Computed values

PbSeS (P2/m), 1 + 1 superlattice by MACE-MPA-0 (machine-learned potential) → mean atomic volume 30.2 Å³/atom
Ag1 Pt1 Rh1 (P2/m), 1:1 superlattice by DFT-PBEsol → mean atomic volume 14.9 Å³/atom
Bi1 Ca1 H1 Zn1 (P3m1) by DFT-PBEsol → mean atomic volume 20.0 Å³/atom
Mo4AlRuN2 (P-6m2), 1 + 1 superlattice by DFT-PBEsol → E$_{form}$ -0.33 eV atom⁻¹